First-principles data

r²SCAN ΔSCF on r²SCAN+rVV10 geometries run on β-Si3N4(0001) slab terminated by 6.0 NH2 and 6.0 NH per square nanometer of surface, surface N atom (bonded to 2 Si, and to Hf of the adsorbate; 1.5 Å below the adsorbate-free surface's top heavy atom) beside the adsorbed product of the step Hf-N-H* + Si2Cl6 → Hf-N-Si(SiCl3)Cl2* + HCl (earlier: HfCl4 binds at N-H and loses Cl as HCl, then NH3 replaces the grafted group's Cl with NH2, releasing HCl (three times); SiCl3 = trichlorosilyl), θ = 0.67 nm⁻² (remark: its lab check passed, but had no case like this; the product may have lower forms) finished: core-level N 1s binding energy (from the vacuum level of the adsorbate-free surface, calibrated to one measured line) = 399.70 eV, core-level N 1s binding-energy shift (relative to the substrate's own line) = -0.72 eV, initial-state part of the N 1s shift (relative to the substrate's own line) = -0.59 eV, final-state (screening) part of the N 1s shift (relative to the substrate's own line) = -0.13 eV
r²SCAN ΔSCF on r²SCAN+rVV10 geometries run on amorphous SiO2 surface with OH at an areal density of 4.1 nm⁻², N atom (in C2H8NSi; bonded to H, C and Si; accepting an H bond from O) of the adsorbed product of the step O-SiH2(NEt2)* → O-SiH2(NHEt)* + CH2=CH2 (earlier: SiH2(NEt2)2 binds at O-H and loses NEt2 as HNEt2), θ = 0.69 nm⁻² (remark: its lab check passed, but had no case like this; one small patch, and a learned potential made the glass; the surface is metastable, as it has a lower form; the product may have lower forms) finished: core-level N 1s binding energy (from the vacuum level of the adsorbate-free surface, calibrated to one measured line) = 404.50 eV
RPBE ΔSCF on r²SCAN+rVV10 geometries run on bare TiN(100), surface N atom (bonded to 5 Ti, and to Ti of the adsorbate; level with the adsorbate-free surface's top heavy atom) beside the adsorbed product of the step Ti(OiPr)4 → Ti(OiPr)3* + OiPr*, coverage 0.86 per nm² (remark: its lab check passed, but had no case like this; not fully relaxed in its magnetic state; the product may have lower forms; the hole is probably overscreened in this small cell) finished: core-level N 1s binding energy (from the Fermi level, calibrated to one measured line) = 397.50 eV, core-level N 1s binding-energy shift (relative to the substrate's own line) = 0.29 eV
PBEsol ΔSCF on r²SCAN+rVV10 geometries run on fluorinated monoclinic HfO2(001) with 7.6 × 10¹⁴ bridging F atoms/cm², N atom (bonded to 3 F, and to Hf of the surface) of intact adsorbed NF3, θ = 0.95 nm⁻² (remark: its lab check passed, but had no case like this; one of several forms of this termination; the surface is metastable, as it has a lower form; at best metastable, as a reacted form is lower; less sure, as electrons probably drifted into a level that the hole pulls down) finished: core-level N 1s binding energy (from the vacuum level of the adsorbate-free surface, calibrated to one measured line) = 413.46 eV